First-principles data

crystal, case, theory, remark, Δω_harm (¹¹B→¹⁰B at defect B) [1/cm], "Δω_harm (²⁸Si→³⁰Si, one Si at 2.06 Å from defect B) [1/cm]"
Si-I, "Au_Si–B_Si center, charge 0, Cs but nearly C3v symmetry, local vibrational mode: the 2nd highest of 2", r2SCAN, the ground state's spin is unsure; a nearby empty level may soften the modes too much; another spin is lower in r2SCAN, 22.6, -2.6